[PBE] Rh3Ge in Pm-3m, cubic: net spin moment = 0.0 Bohr magnetons per atom
[PBE] MgP4 in P21/c, monoclinic: net spin moment = 0.0 Bohr magnetons per atom
[r²SCAN+U] CoAsO4 in Cmcm: net spin moment = 0.0 Bohr magnetons per atom
[r2SCAN] AlMn3N in Pm-3m, cubic: net spin moment = 0.0 Bohr magnetons per atom